DFT (r2SCAN) run on ZrWMo (space group Imma) finished: interband ε2 (3 eV) = 22, interband ε2 (5 eV) = 11
r2SCAN+U run on Na2InVF6 (space group P1) finished: formation energy = -2.82 eV/atom